DFT results

| compound | symmetry | system | functional | remark | substitutional energy [eV] |
|---|---|---|---|---|---|
| PdIn | R-3m | Sn substituting for In, 1 in 16 | WC | doubtful: it includes the strain energy of another functional's geometry | 0.11 |
| Ca3Ag3P2Bi | P3 | Se dopant on a P site (next to 3 Ag and 6 Ca), 1 in 6 | r2SCAN | doubtful: it includes the strain energy of another functional's geometry | -0.12 |
| hexagonal gallium nitride | - | W dopant on a Ga site, under +0.75% of biaxial strain in the (0001) plane, 1 in 18 | PET-OMat-S (machine-learned potential) | - | 3.72 |
| Hf2CSi | Pmn21 | Bi dopant on a Si site, 1 in 8 | r2SCAN | doubtful: it includes the strain energy of another functional's geometry | 0.56 |
| SiGe | P-3m1 | Ga substituting for Si (next to 4 Si), under -1.2% of biaxial strain in the (0001) plane, 1 in 16 | PET-MAD-S 1.6 (machine-learned potential) | - | 0.22 |
| ZrTiSi2 | Pmn21 | Ga substituting for Si (next to 2 Si, 3 Ti and 4 Zr), 1 in 16 | PBEsol | - | 0.62 |
| lithium zinc niobate (LiZnNbO4) | P4122 | Ta dopant on a Nb site, 1 in 4 | MACE-MPA-0+D3(BJ) (machine-learned potential) | - | -1.11 |
| ordered HgS0.5Se0.5 | P3m1 | Cl dopant on a Se site (site 2 of 3), 1 in 9 | PBE | - | -0.42 |
| NbMo2CrN4 | P-6m2 | Fe dopant on a Cr site, 1 in 4 | PBEsol | doubtful: the run may have ended in a false, metastable or unconverged electronic or spin state | 2.18 |
| PtNiSi2 | P4mm | Ag dopant on a Pt site, 1 in 8 | PBEsol | - | 2.33 |
| Pb2Sn4S3Se3 | Pm | Bi substituting for Se (site 1 of 3), 1 in 6 | PET-OMAD-S (machine-learned potential) | - | 1.63 |
| ordered MgGe0.5Si0.5N2 | P21 | Sb dopant on a Si site, 1 in 4 | r2SCAN | doubtful: it includes the strain energy of another functional's geometry | 6.38 |
| ordered Cd0.5Zn0.5O | P3m1 | Ga dopant on a Zn site, under -0.75% of biaxial strain in the (0001) plane (on the ordered crystal's own axes), 1 in 9 | LDA | doubtful: it includes the strain energy of another functional's geometry | -1.12 |
| wurtzite indium nitride | P63mc | O dopant on a N site, 1 in 18 | SevenNet-0 (machine-learned potential) | - | -2.58 |
| ordered Hg0.4Zn0.6S | Cm | N dopant on a S site (site 2 of 5), 1 in 15 | PBEsol | doubtful: it relaxed to a cell whose proportions differ from the given one's by over 8% | 3.01 |
| CdInGaSe4 | I-4 | Sn dopant on a Ga site, 1 in 5 | PBE | doubtful | 1.22 |